DFT results

ωB97X-D3(BJ) run on gaseous Ag(CNMe)⁺, singlet, cation of: (methyl isocyanide)silver finished: centre-to-ligand Ag–C distance = 2.110 Å